Calculated properties

crystal	case	theory	remark	result
Ru(0001), with a quarter layer of O in hcp hollows (2×2)	surface Ru atom (bonded to O and 9 Ru, and to Ti of the adsorbate; 1.2 Å below the adsorbate-free surface's top heavy atom) beside reacted TiI4 (split into ITi (on O and Ru) and 3 × I (on Ru)), coverage 0.99 per nm²	r2SCAN ΔSCF on r2SCAN+rVV10 geometries	its lab check passed, but had no case like this; other products may be lower	binding energy of the Ru 3d5/2 photoemission line (zero at the Fermi level, calibrated using one measured line) 279.88 eV; ΔE_B(Ru 3d5/2) relative to the substrate line -0.11 eV; initial-state part of BE(Ru 3d5/2) − BE(substrate Ru 3d5/2) -0.11 eV; relaxation contribution to the Ru 3d5/2 chemical shift with respect to the substrate peak 0.00 eV
bare RuAl(110)	surface Ru atom (bonded to 6 Al and 4 Ru, and to 3 C of the adsorbate; 0.2 Å above the adsorbate-free surface's top heavy atom) beside reacted MgCp2 (split into C5H5Mg (on Al and Ru) and C5H5 (on Ru)), coverage 1.00 per nm²	r2SCAN ΔSCF on r2SCAN+rVV10 geometries	its lab check passed, but had no case like this; its calibration, in a metal, may not carry over; other products may be lower	binding energy of the Ru 3d5/2 photoemission line (zero at the Fermi level, calibrated using one measured line) 279.31 eV